Simulation summary

Sr₂ZrFeO₆ (Fm-3m) was studied in GGA-PBE (remark: doubtful), where its net magnetic moment μ equals 0.2 Bohr magnetons per atom.